Calculated properties

[PET-OMAD-S (machine-learned potential)] orthorhombic In₂Ga₂TeSe₃ [Fmm2]: volume = 25.7 Å³ per atom
[r2SCAN+D3(BJ)] monoclinic HfSnSe₄ [P2/m], two-dimensional structure, 2L: mean distance to the nearest neighbour = 2.677 Å, height between the outermost atoms = 9.401 Å, mean spacing of the layers = 6.260 Å
[AM05] tetragonal Mn₃Zn₂Al(110) slab [P4/mmm], 3.9 Å thick: work function = 3.89 eV
[r²SCAN] rhombohedral CdZnSeTe [R3m], Bi_Zn defect, 1-in-7 replacement (remark: doubtful: it includes the strain energy of another functional's geometry): substitution energy = 1.82 eV
[GGA-PBE] tetragonal NaPb(110) slab [P4/mmm], 9.5 Å thick: work function = 3.35 eV
[GGA-PBE] diamond-cubic germanium [Fd3̄m], P_Ge defect, 1-in-54 replacement (remark: doubtful): substitution energy = 0.13 eV
[MEAM (force field)] monoclinic Ni₃Al₄ [C2/m] (remark: doubtful: it relaxed to a cell whose proportions differ from the given one's by over 8%): lowest optical phonon at the zone centre (negative if imaginary) = 146.1 cm⁻¹
[r2SCAN+D4] orthorhombic selenium (Se) [Pbam], (110) surface plane, 7.2 Å thick: computed band gap = 0.00 eV; vs measured: bulk Se (hexagonal, P3121): band gap = 1.74 eV (300 K, direct)